Computed values

CuGaSTe (Pm) / GGA-PBE / mean Cu-site bond distance (CN = 4): 2.571 angstrom
AlB5Sb6 (Amm2, #38) / PET-MAD-S 1.6+D3(BJ) (machine-learned potential) / E_form: 0.8 eV per atom
Hg2PBr (R-3m, #166) / DFT-LDA / electronic DOS in a window of about ±0.2 eV centered on the Fermi energy: 0.347 states/eV per atom / average band velocity magnitude at EF: 6.082 10⁵ m/s
CdPbSTe (R3m) / DFT-LDA / E_form: -0.4 eV per atom